First-principles data

Q: What does r2SCAN+D3(BJ)-ATM give for the (100) orthorhombic AlGa$_{2}$Sb$_{3}$ surface (Cmc2$_{1}$) (6.5 Å film) (remark: doubtful: it includes the strain energy of another functional's geometry)?
A: The surface energy σ is 0.61 J m-2.